{"compound": "TiCo5Ga2", "space_group": "I4/mmm", "method": "r2SCAN", "unscreened plasma energy of free electrons [eV]": 4.23, "least unscreened plasma energy over polarisations [eV]": 2.75, "lowest plasmon [eV]": 16.31, "sunlight absorbed by an opaque piece [%]": 43, "daylight through a 10 nm film [%]": 19, "width of hyperbolic range [eV]": 0.00}
{"compound": "YMnC2", "space_group": "Amm2", "method": "r2SCAN", "unscreened plasma energy of free electrons [eV]": 3.00, "least unscreened plasma energy over polarisations [eV]": 2.32, "lowest plasmon [eV]": 15.20, "interband onset [eV]": 0.38, "sunlight absorbed by an opaque piece [%]": 59, "daylight through a 10 nm film [%]": 30}
{"compound": "ScMg2Cu", "space_group": "Cmcm", "method": "r2SCAN", "unscreened plasma energy of free electrons [eV]": 3.87, "least unscreened plasma energy over polarisations [eV]": 3.81, "lowest plasmon [eV]": 11.81, "plasmonic quality −ε1/ε2 at 633 nm": 0.80, "sunlight absorbed by an opaque piece [%]": 32, "daylight through a 10 nm film [%]": 33}
{"compound": "γ′-Ni3Ga", "method": "r2SCAN", "unscreened plasma energy of free electrons [eV]": 4.26, "lowest plasmon [eV]": 17.91, "plasmonic quality −ε1/ε2 at 633 nm": 0.50, "sunlight absorbed by an opaque piece [%]": 33, "daylight through a 10 nm film [%]": 19, "mean interband ε2 from 800 to 2500 nm": 55}
{"compound": "CaAg6Ga2", "space_group": "P4/mmm", "method": "r2SCAN", "unscreened plasma energy of free electrons [eV]": 6.00, "least unscreened plasma energy over polarisations [eV]": 5.12, "lowest plasmon [eV]": 7.84, "plasmonic quality −ε1/ε2 at 633 nm": 1.7, "sunlight absorbed by an opaque piece [%]": 21, "daylight through a 10 nm film [%]": 37}
{"compound": "Mg3Zn9Al2", "space_group": "Immm", "method": "r2SCAN", "unscreened plasma energy of free electrons [eV]": 6.70, "least unscreened plasma energy over polarisations [eV]": 6.38, "lowest plasmon [eV]": 12.54, "plasmonic quality −ε1/ε2 at 633 nm": 0.48, "sunlight absorbed by an opaque piece [%]": 22, "daylight through a 10 nm film [%]": 10}
{"compound": "LaRh3Sn2", "space_group": "P6/mmm", "method": "r2SCAN", "unscreened plasma energy of free electrons [eV]": 4.27, "least unscreened plasma energy over polarisations [eV]": 2.37, "lowest plasmon [eV]": 13.75, "plasmonic quality −ε1/ε2 at 633 nm": 0.50, "sunlight absorbed by an opaque piece [%]": 41, "daylight through a 10 nm film [%]": 35}
{"compound": "SrAlSi2", "space_group": "P-3m1", "method": "r2SCAN", "unscreened plasma energy of free electrons [eV]": 2.35, "least unscreened plasma energy over polarisations [eV]": 1.67, "lowest plasmon [eV]": 13.75, "sunlight absorbed by an opaque piece [%]": 60, "daylight through a 10 nm film [%]": 32, "width of hyperbolic range [eV]": 0.10}